PBEsol, for the best-conducting or the mean polarisation predicts that LiTi2B2H2 (R-3m) (wavelength: 633, thickness: 10) has an energy of the lowest plasmon for the best-conducting or the mean polarisation of 19.53 eV. r²SCAN, for the best-conducting or the mean polarisation gives Li2MgPt (#216) an energy of the lowest plasmon for the best-conducting or the mean polarisation of 7.09 eV. r²SCAN, for the best-conducting or the mean polarisation predicts that Na4Bi2Te (I4/mmm) has an energy of the lowest plasmon for the best-conducting or the mean polarisation of 2.84 eV. PBEsol, for the best-conducting or the mean polarisation predicts that LuThRh6 (#225) (wavelength: 633, thickness: 10) has an energy of the lowest plasmon for the best-conducting or the mean polarisation of 2.77 eV.